Calculated properties

We ran r2SCAN+U+rVV10 on NaAgMnBr4 in Imma and found that its first-neighbor distance r(Mn–Br) is 2.52 Å, its first-neighbor distance r(Ag–Br) is 2.85 Å and its first-neighbor distance r(Na–Br) is 2.89 Å.
When LaNi<sub>3</sub> in R-3m is calculated with DFT-r2SCAN, the total magnetic moment per atom is 0.12 μB/atom.
When Cs2PaSe3 in C2/m is calculated with r2SCAN+rVV10 shifted to the HSE06 gap, the static index of refraction (electronic only) is 2.09, the high-frequency dielectric constant is 4.35, the optical constant n at 589 nm is 2.17, the birefringence Δn at long wavelengths is 0.050, the birefringence (λ = 589 nm) is 0.062 and the direct-transition absorption onset at α = 1 × 10⁴ cm⁻¹ is 3.01 eV.
We ran DFT-HSE06 on BaAu<sub>2</sub>GeSe<sub>2</sub>S<sub>2</sub> in C2 and found that its calculated energy band gap is 1.42 eV.